Calculated properties

CoTl$_3$F$_6$ (space group R$\bar{3}$m)
functional: r²SCAN+U
calculated E$_g$ (direct): 1.82 eV

VLi$_2$I$_4$ (space group Cmmm)
functional: HSE06
calculated E$_g$ (direct): 3.92 eV